Simulation summary

BEEF-vdW against the same structure relaxed again run on UO2(SO4) (P21/c), compare: structure (remark: relaxed again to a volume 12% larger than its try's) finished: energy above the lower-energy structure in the trial report (BEEF-vdW) = 23 meV per atom